DFT results

sulphotsumoite (Bi₃Te₂S)
functional: r2SCAN+rVV10
formation energy from the elements: -0.3 eV atom⁻¹

orthorhombic Na₅InO₄ (space group Pbca)
functional: r²SCAN
ΔE(VB1–VB2): 0.00 eV